Task: estimate the DFT-r2SCAN result for Ag3AuSe2 (R32) (-2% uniaxial strain along [11-20]) (remark: without LO-TO splitting).
Answer: highest zone-center phonon frequency 202 cm⁻¹

Q: What does DFT (LDA) give for ZrOHI (R-3m) (remark: without LO-TO splitting)?
A: The highest zone-center phonon frequency is 1297 cm⁻¹.

Q: What does PET-OMat-S (machine-learned potential) give for Ti2NbTa3N6 (R3) (remark: without LO-TO splitting)?
A: The highest zone-center phonon frequency is 542 cm⁻¹.

Task: estimate the PET-OMAD-S (machine-learned potential) result for Mg2ScIn (P4/mmm) (remark: without LO-TO splitting).
Answer: highest zone-center phonon frequency 256 cm⁻¹

Q: What does DFT-r2SCAN give for Pd9Al2Cd (P-3m1) (remark: without LO-TO splitting)?
A: The highest zone-center phonon frequency is 232 cm⁻¹.

Task: estimate the DFT-PBEsol result for InAuSb2 (Cmmm) (remark: without LO-TO splitting).
Answer: highest zone-center phonon frequency 154 cm⁻¹

Task: estimate the MACE-MPA-0 (machine-learned potential) result for Cr2P2O7 (C2/m) (remark: not the ground state; without LO-TO splitting).
Answer: highest zone-center phonon frequency 1061 cm⁻¹

Task: estimate the rVV10 result for CsTaOBrCl3 (P1) (remark: without LO-TO splitting).
Answer: highest zone-center phonon frequency 563 cm⁻¹

Task: estimate the DFT-r2SCAN result for WPd4 (R-3m) (remark: without LO-TO splitting).
Answer: highest zone-center phonon frequency 217 cm⁻¹

Q: What does GFN1-xTB (tight binding) give for AlIn3NP3 (Cm) (applied [100]–[010] shear of +3.6%) (remark: without LO-TO splitting)?
A: The highest zone-center phonon frequency is 524 cm⁻¹.

Task: estimate the SevenNet-0 (machine-learned potential) result for CdAl4P4Te (R3m) (uniaxially strained by +2% along [11-20], zero transverse strain) (remark: without LO-TO splitting).
Answer: highest zone-center phonon frequency 406 cm⁻¹

Q: What does Stillinger-Weber (force field) give for Cd2Hg2ZnTe5 (Imm2) (remark: without LO-TO splitting)?
A: The highest zone-center phonon frequency is 256 cm⁻¹.

Q: What does DFT-r2SCAN give for Ga4SnBi2Se (I-42m) (in the Ga4SnSb2Se lattice) (remark: without LO-TO splitting)?
A: The highest zone-center phonon frequency is 230 cm⁻¹.

Task: estimate the PET-MAD-S 1.6+D3(BJ) (machine-learned potential) result for CsRbAuCl (F-43m) (remark: without LO-TO splitting).
Answer: highest zone-center phonon frequency 97 cm⁻¹

Task: estimate the DFT-r2SCAN result for BaHgO2 (P6_3/mmc) (remark: without LO-TO splitting).
Answer: highest zone-center phonon frequency 708 cm⁻¹

Task: estimate the DFT-r2SCAN result for Mg2Zn3Al (R-3m) (+1.6% equibiaxial strain in (0001)) (remark: doubtful: the k-mesh, or the interpolation on it, may be too coarse; without LO-TO splitting).
Answer: highest zone-center phonon frequency 358 cm⁻¹

Q: What does DFT-PBEsol give for V2TaMoSi4 (Pmm2) (remark: without LO-TO splitting)?
A: The highest zone-center phonon frequency is 433 cm⁻¹.

Task: estimate the DFT-HSE06 result for Rb4MgP2 (R-3m) (remark: without LO-TO splitting).
Answer: highest zone-center phonon frequency 473 cm⁻¹

Task: estimate the DFT-PBEsol result for InAl3Sb2As2 (Cm) (-0.8% equibiaxial strain in (010)) (remark: without LO-TO splitting).
Answer: highest zone-center phonon frequency 355 cm⁻¹

Q: What does DFT-HSE06 give for thortveitite-type In2Ge2O7 (C2/m) (+1.2% shear strain between [100] and [010]) (remark: without LO-TO splitting)?
A: The highest zone-center phonon frequency is 1029 cm⁻¹.

Task: estimate the PET-OMat-S (machine-learned potential) result for MnAgZnIn (P4mm) (under uniaxial strain of -2.25% in the [110] direction) (remark: doubtful: it relaxed to a cell whose proportions differ from the given one's by over 8%; without LO-TO splitting).
Answer: highest zone-center phonon frequency 204 cm⁻¹

Task: estimate the DFT-PBEsol result for SrAg6F8 (R-3) (under uniaxial strain of +3% in the [1-100] direction) (remark: without LO-TO splitting).
Answer: highest zone-center phonon frequency 357 cm⁻¹

Task: estimate the rVV10 result for Sn3SeS5 (R3) (remark: without LO-TO splitting).
Answer: highest zone-center phonon frequency 304 cm⁻¹

Task: estimate the DFT-r2SCAN result for Mg5Pd (P-62m) (remark: without LO-TO splitting).
Answer: highest zone-center phonon frequency 312 cm⁻¹

Q: What does DFT-PBEsol give for RuRh3 (Cmmm) (remark: without LO-TO splitting)?
A: The highest zone-center phonon frequency is 241 cm⁻¹.

Q: What does DFT-PBEsol give for Hf2Zr2CN3 (Pmmm) (remark: without LO-TO splitting)?
A: The highest zone-center phonon frequency is 606 cm⁻¹.

Task: estimate the GFN1-xTB (tight binding) result for InAl4NAs4 (R3m) (remark: without LO-TO splitting).
Answer: highest zone-center phonon frequency 580 cm⁻¹

Q: What does PET-OMat-S (machine-learned potential) give for Ti4PdAu (Cmmm) (remark: without LO-TO splitting)?
A: The highest zone-center phonon frequency is 304 cm⁻¹.

Task: estimate the MACE-MPA-0 (machine-learned potential) result for LiLuPtSn (F-43m) (remark: without LO-TO splitting).
Answer: highest zone-center phonon frequency 395 cm⁻¹

Q: What does DFT-PBEsol give for CsAuMnTe2 (Cmme) (in the CsAuHgTe2 lattice) (remark: without LO-TO splitting)?
A: The highest zone-center phonon frequency is 203 cm⁻¹.

Q: What does DFT-HSE06 give for In2GaN2As (P3m1) (remark: without LO-TO splitting)?
A: The highest zone-center phonon frequency is 607 cm⁻¹.

Q: What does DFT-HSE06 give for CaInO2I (C2/m) (remark: without LO-TO splitting)?
A: The highest zone-center phonon frequency is 557 cm⁻¹.